DFT results

AlGaScN₃ (space group Imm2, no. 44), (010) face, 4.4 Å thin film by optB88-vdW => conduction band minimum below the vacuum level 2.65 eV